First-principles data

Q: What does PBE give for alpha-NaS (space group P-62m) (+3% uniaxial strain along [11-20], other dimensions held) (remark: doubtful: it includes the strain energy of another functional's geometry)?
A: The strain-induced change in total energy is -1.549 meV per atom.